{"formula": "Ta3Al", "case": "(010) film, about 10 Å thick (on the ordered crystal's own axes), with Si for the outermost Al", "xc": "r2SCAN", "density of electronic states g(E) within roughly 0.2 eV on either side of the Fermi level [states/eV per atom]": 0.742}
{"formula": "Ag3Cu (110) surface", "sg": "No. 123", "case": "8.0 Å film", "xc": "PBEsol", "remark": "doubtful", "density of electronic states g(E) within roughly 0.2 eV on either side of the Fermi level [states/eV per atom]": 0.362}
{"formula": "TiIrCuAl", "sg": "F-43m", "case": "(110) surface, 4.3 Å film", "xc": "PBEsol", "density of electronic states g(E) within roughly 0.2 eV on either side of the Fermi level [states/eV per atom]": 1.291}
{"formula": "VWFe2 (110) surface", "sg": "No. 123", "case": "7.8 Å film", "xc": "LDA", "density of electronic states g(E) within roughly 0.2 eV on either side of the Fermi level [states/eV per atom]": 1.056}
{"formula": "MnRh5Cu2", "sg": "No. 139", "xc": "HSEsol", "density of electronic states g(E) within roughly 0.2 eV on either side of the Fermi level [states/eV per atom]": 0.694, "spin polarization P close to the Fermi level [%]": 32.05, "largest atomic spin magnetic moment [μB]": 4.046}
{"formula": "MoPt5", "sg": "No. 189", "xc": "HSE06", "density of electronic states g(E) within roughly 0.2 eV on either side of the Fermi level [states/eV per atom]": 0.879}
{"formula": "ZrPd2Ag (110) surface", "sg": "No. 123", "case": "4.8 Å film", "xc": "v2-sregTM", "density of electronic states g(E) within roughly 0.2 eV on either side of the Fermi level [states/eV per atom]": 0.408}
{"formula": "Y3PdAl3Si2 (10-10) surface", "sg": "No. 189", "case": "11.8 Å film", "xc": "PBEsol", "density of electronic states g(E) within roughly 0.2 eV on either side of the Fermi level [states/eV per atom]": 0.310}
{"formula": "MoPt2-type WPt2 (010) surface", "case": "9.9 Å film", "xc": "r2SCAN", "density of electronic states g(E) within roughly 0.2 eV on either side of the Fermi level [states/eV per atom]": 0.754}
{"formula": "Ti2Mo3Si3 (100) surface", "sg": "No. 72", "case": "9.6 Å film", "xc": "r²SCAN+D3(BJ)", "density of electronic states g(E) within roughly 0.2 eV on either side of the Fermi level [states/eV per atom]": 0.850}
{"formula": "VP4", "sg": "No. 15", "xc": "r²SCAN+rVV10", "density of electronic states g(E) within roughly 0.2 eV on either side of the Fermi level [states/eV per atom]": 0.453}
{"formula": "MgHfAs2", "sg": "No. 160", "xc": "BEEF-vdW", "density of electronic states g(E) within roughly 0.2 eV on either side of the Fermi level [states/eV per atom]": 0.232, "mean Fermi speed [10⁵ m/s]": 6.085}